DFT results

1. Fe2ScTa (Fm-3m): r2SCAN+rVV10 E_f 0.00 eV atom⁻¹